According to DFT-r2SCAN, Y3Pd12Bi in P4/mmm has an orbital-resolved DOS at E_F for Y 4d (eV⁻¹ per Y atom) of 0.30, an orbital-resolved DOS at E_F for Pd 4d (eV⁻¹ per Pd atom) of 0.12, an orbital-resolved DOS at E_F for Bi 6s (eV⁻¹ per Bi atom) of 0.028 and an orbital-resolved DOS at E_F for Bi 6p (eV⁻¹ per Bi atom) of 0.54.
At the r²SCAN+rVV10 level, C13H5Cl4N2S in P-1 shows a V_zz(S) of 18.9 ×10²¹ V/m², an EFG asymmetry parameter η at the S site of 0.51, a S quadrupolar coupling constant C_Q (absolute value) of 31.7 MHz and a highest S NQR frequency of 16.5 MHz.
According to r²SCAN+rVV10, C24H32Cl2N8O2Pt in P-1, triclinic has a Cl quadrupolar coupling constant C_Q (absolute value) of 40.7 MHz and a highest Cl NQR frequency of 20.4 MHz.
At the r²SCAN+rVV10 level, C16H28CuN2O10S4 in P-1, triclinic shows a volume magnetization μ_0M of 0.021 T.